Calculated properties

MACE-MPA-0 (machine-learned potential) gives the lanthanum yttrium bismuth antimonide LaY4Bi4Sb (Immm) an enthalpy of formation of -1.0 eV atom⁻¹. MACE-MPA-0 (machine-learned potential) gives HfZrW4 (F-43m) an enthalpy of formation of -0.2 eV atom⁻¹. r2SCAN predicts that RhSnTe (P21/c) has an enthalpy of formation of -0.5 eV atom⁻¹. r2SCAN gives HfW2TiO8 (Imm2) an enthalpy of formation of -2.7 eV atom⁻¹. MS0 gives CGeSi8 (Cm) (remark: doubtful: it includes the strain energy of another functional's geometry) an enthalpy of formation of 0.1 eV atom⁻¹. PBEsol predicts that Hg2S3Sn4Te3 (Pm) has an enthalpy of formation of -0.3 eV atom⁻¹. TM gives the cesium rubidium silver arsenide CsRb2Ag3As2 (R-3m) an enthalpy of formation of -0.3 eV atom⁻¹. r2SCAN predicts that A15 IrTi3 has an enthalpy of formation of -0.6 eV atom⁻¹. PBEsol gives the Zr-Sn-Fe-Co compound Zr2Sn2FeCo (P4212) an enthalpy of formation of -0.4 eV atom⁻¹. Experimentally, Rh2S3 (Pbcn) has a formation enthalpy of -243 kJ/mol (orthorhombic, 298 K). PBEsol gives Rh2S3 (Pbcn) an enthalpy of formation of -0.6 eV atom⁻¹. PBEsol gives the copper zinc iodide Cu2ZnI4 (I-42m) an enthalpy of formation of -0.5 eV atom⁻¹. optPBE-vdW gives FeCoRh2As4 (Cc) (remark: doubtful: it includes the strain energy of another functional's geometry) an enthalpy of formation of -0.3 eV atom⁻¹. PBEsol gives the iron cobalt boride FeCo2B (Pnma) an enthalpy of formation of -0.3 eV atom⁻¹. SCAN predicts that HgPb2Se2SnTe2 (P2/m) (remark: doubtful: it includes the strain energy of another functional's geometry) has an enthalpy of formation of -0.3 eV atom⁻¹. LDA gives the zirconium indium nitride Zr6In2N (Fm-3m) (remark: doubtful: it includes the strain energy of another functional's geometry) an enthalpy of formation of -0.7 eV atom⁻¹. PET-OMAD-S (machine-learned potential) gives Al5AsTeSe3 (Imm2) an enthalpy of formation of -0.4 eV atom⁻¹. WC gives the rubidium ruthenium iodide Rb2RuI6 (Fm-3m) (remark: doubtful: it includes the strain energy of another functional's geometry) an enthalpy of formation of -1.0 eV atom⁻¹. LDA gives SiSTe (P21/c) an enthalpy of formation of -0.3 eV atom⁻¹. SCAN predicts that Rh6CoNiAl8 (I4/mmm) (remark: doubtful: it includes the strain energy of another functional's geometry) has an enthalpy of formation of -1.1 eV atom⁻¹. PBEsol predicts that the Ta-Ti-V-W compound TaTi3V6W2 (R3m) has an enthalpy of formation of 0.0 eV atom⁻¹. vdW-DF-cx predicts that C3PZr4 (R-3m) (remark: doubtful: it includes the strain energy of another functional's geometry) has an enthalpy of formation of -1.1 eV atom⁻¹. vdW-DF-cx predicts that the Ca-Hf-Ir compound CaHf2Ir2 (I4/mmm) (remark: doubtful: it includes the strain energy of another functional's geometry) has an enthalpy of formation of -0.7 eV atom⁻¹. PET-OMAD-S (machine-learned potential) gives LaAuAlGa5 (P4mm) an enthalpy of formation of -0.3 eV atom⁻¹. HSE06 gives the potassium sodium iodide K3Na2I5 (Immm) an enthalpy of formation of -1.6 eV atom⁻¹.